DFT-PBEsol predicts that monoclinic MnZnS₂ in Cm (ε_biax = -1% in the (010) plane) has a maximum first-shell Zn–neighbour separation r_max of 2.321 Å and a lattice strain perpendicular to the (010) planes of 0.958 %. DFT-PBEsol predicts that rhombohedral MgInAlO₄ in R3m has a mean atomic volume of 11.2 Å3/atom.